{"compound": "Al(CH3CH(CH2)CH3)(iPr-amd) adsorbed on Al/Cu-terminated θ-CuAl2(101)", "system": "iPr-amd: N,N'-diisopropylacetamidinate", "method": "rev-vdW-DF2", "nearest surface Cu distance from adsorbate Al [Å]": 2.39, "shortest bond from adsorbate Al to surface Al [Å]": 2.95, "nearest surface Al distance from adsorbate N [Å]": 2.09, "r_max(Al–C), adsorbate-internal bonds [Å]": 2.46, "longest intra-adsorbate C-C bond length [Å]": 1.54, "r_max(Al–N), adsorbate-internal bonds [Å]": 2.08}